Calculated properties

* OH/H-terminated Ge(100)-(2×1), one of each per dimer, with all OH groups on the same side of the dimer row, reaction O-H* + SiH2Cl2 → O-SiH2Cl* + HCl (first ligand exchange), 1.28 nm² cell: transition-state theory on HSE06-D3(BJ)//r2SCAN+rVV10 (remark: r2SCAN+rVV10 missed its lab check on barriers) log10 of the rate constant in s⁻¹ from the adsorbed state at 300 °C 10.6, log10 of the rate constant in s⁻¹ from the adsorbed state at 400 °C 11.0